Calculated properties

Q: What does r2SCAN+D3(BJ) give for selenium-site iodine in PtSSe (R-3m) (site fraction 1/8)?
A: The computed gap between the highest occupied and lowest unoccupied levels is 0.000 eV.

Task: estimate the optB88-vdW result for TiSn3S8 (C2/m).
Answer: computed gap between the highest occupied and lowest unoccupied levels 0.084 eV

Task: estimate the hybrid DFT (HSE06) result for a neutral vacancy on the calcium sublattice in BaCaAu2Sb2 (P-3m1) (24 atoms per supercell).
Answer: computed gap between the highest occupied and lowest unoccupied levels 0.000 eV

Task: estimate the hybrid DFT (HSE06) result for indium-site lead (site 1 of 6) in In6GaAs5Sb2 (Cm) (site fraction 1/18).
Answer: computed gap between the highest occupied and lowest unoccupied levels 0.000 eV

Q: What does hybrid DFT (HSE06) give for Ta3Nb4N7 (P3m1)?
A: The computed gap between the highest occupied and lowest unoccupied levels is 0.000 eV.

Q: What does hybrid DFT (HSE06) give for cobalt-site iron in double perovskite Sr2CoTeO6 (site fraction 1/4)?
A: The computed gap between the highest occupied and lowest unoccupied levels is 1.569 eV, the net μ_spin per cell is 13 μB and the maximum local spin moment is 3.562 μB.

Task: estimate the hybrid DFT (HSE06) result for sulfur-site chlorine (site 2 of 2) in ordered HgS0.6Se0.4 (C2) (11.1% Cl doping).
Answer: computed gap between the highest occupied and lowest unoccupied levels 0.000 eV

Q: What does RS-DDH give for Sn substituting for As in BaPtAs2O8 (C2/m) (1 in 6)?
A: The computed gap between the highest occupied and lowest unoccupied levels is 2.347 eV, the net μ_spin per cell is 1 μB and the maximum local spin moment is 0.553 μB.

Q: What does TM give for Au substituting for Rh in ZrRh3B (Pm-3m) (1 in 24)?
A: The computed gap between the highest occupied and lowest unoccupied levels is 0.000 eV.

Q: What does HSE06+D3(BJ) give for a neutral native scandium interstitial in Sc2BiSbTe6 (Cm) (30 atoms per supercell)?
A: The computed gap between the highest occupied and lowest unoccupied levels is 0.000 eV.

Task: estimate the hybrid DFT (HSE06) result for carbon-site nitrogen (next to 1 H) in LiC2HO2 (P-1) (site fraction 1/12).
Answer: computed gap between the highest occupied and lowest unoccupied levels 2.031 eV, net μ_spin per cell 1 μB and maximum local spin moment 0.296 μB

Task: estimate the DFT-LDA result for cadmium-site zinc (site 5 of 6) in Cd6Se5Te (Pm) (site fraction 1/12).
Answer: computed gap between the highest occupied and lowest unoccupied levels 0.113 eV